{"formula": "Ca7NiSc16Se32", "sg": "C2/m", "xc": "r²SCAN", "maximum on-site magnetic moment [μ_B]": 1.49, "magnetic polarization J [T]": 0.00, "ferromagnetic stabilization energy relative to the lowest competing magnetic order [meV per magnetic atom]": -9}